Computed values

O at the Σ7 (0001) twist grain boundary in hcp Ru, 1 solute atom per 1.33 nm²
functional: PBEsol
remark: the same calculation in r2SCAN missed its lab check
segregation energy at the most stable site, relative to an interstitial site in bulk Ru (negative = favorable segregation): -1.31 eV